MACE-MPA-0+D3(BJ) (machine-learned potential) run on Be2AuGaSe4 [I-42m] finished: lowest ω_opt(Γ) (< 0 if imaginary) = 32.37 cm^-1
hybrid DFT (HSE06) run on BeZnTe2 [No. 122] finished: electron band mass = 0.33 m₀
DFT (LDA) run on TiPdNiGa [No. 216] finished: E_f = -0.60 eV atom⁻¹
DFT-PBEsol run on PdNi2Ga [P4/mmm] finished: mean atomic volume = 12.2 Å³/atom
hybrid DFT (HSE06) run on Ni3Sn [No. 194], +1.6% biaxial strain in (10-10), no Poisson relaxation finished: density of states within about 0.2 eV of the Fermi energy = 0.330 states/eV per atom, elastic strain energy = 8.058 meV atom⁻¹, mean in-plane normal stress in the tension-positive convention = 6.185 GPa
DFT (r2SCAN) run on In2AlGaSe4 [No. 1], under biaxial strain of +1.6% in the (001) plane (remark: without LO-TO splitting) finished: highest Γ-point phonon frequency = 376 cm^-1
DFT (r2SCAN) run on Gd2Ni2GeSi [No. 187] finished: compression modulus = 103 GPa
r2SCAN+SOC run on NbCoNiSi2 [No. 119] finished: net magnetization = 0.21 μB/atom
DFT-PBEsol run on Fe2AlGe [No. 123] finished: lowest ω_opt(Γ) (< 0 if imaginary) = 150.3 cm^-1
DFT (r2SCAN) run on Cs2Pb2I2Cl3Br [No. 38] (remark: without LO-TO splitting) finished: highest Γ-point phonon frequency = 217 cm^-1
optB86b-vdW run on BiSeCl [P63mc] finished: E_f = -0.75 eV atom⁻¹
DFT-PBEsol run on KNdSe2 [R-3m] (remark: without LO-TO splitting) finished: highest Γ-point phonon frequency = 168 cm^-1
DFT (LDA) run on sodium hydroselenide [No. 11] finished: calculated bandgap energy = 2.34 eV
hybrid DFT (HSE06) run on VPd2Ni2 [No. 12] finished: E_f = -0.10 eV atom⁻¹
HSE06+BSE run on RbAlS2 [No. 40] finished: index of refraction at 589 nm (excitons included) = 1.992
vdW-DF-cx run on Sr2AsBr [No. 166] (remark: doubtful) finished: electron band mass = 0.42 m₀